W2S3Se [P-6m2], P-6m2 order with 15% unlike pairs by GFN1-xTB (tight binding) (remark: doubtful: it relaxed to a cell whose proportions differ from the given one's by over 8%) → energy relative to the P-3m1 order with 20% unlike pairs -7.949 meV/atom